Simulation summary

Task: estimate the HSE06 ΔSCF result for an O atom (bonded to 2 Si at 1.58 to 1.80 Å with an angle of 132°; 0.0 Å from the defect's centre; 5.8 Å into the amorphous SiO2 from the interface) at an O dangling bond (backed by one Si) (charge -1; 5.8 Å into the amorphous SiO2 from the interface) in a stack of SiO2/Si(110) interface (remark: atoms' shifts narrowly missed their lab check; one small model of the interface; atoms move off their sites).
Answer: core-level O 1s binding-energy shift (relative to the mean line inside the amorphous SiO2 without the defect) -2.53 eV